{"compound": "α-cristobalite SiO2(101) with 4.9 single silanols per nm²", "system": "C atom (in C6H20InN3; bonded to 3 H and N; 1.2 Å above the adsorbate-free surface's top heavy atom) of reacted In(NMe2)3 (turned into C6H20InN3 (with H2 from the slab, on O)), coverage 0.61 per nm²", "method": "r2SCAN on r2SCAN+rVV10 geometries", "remark": "other products may be lower", "ground-state QTAIM charge of C [e]": 0.29, "C Bader charge (core-hole state, incl. hole charge) [e]": -0.78, "ΔN_Bader of the adsorbate (core-hole state minus ground state, overestimates charge transfer)": 0.10}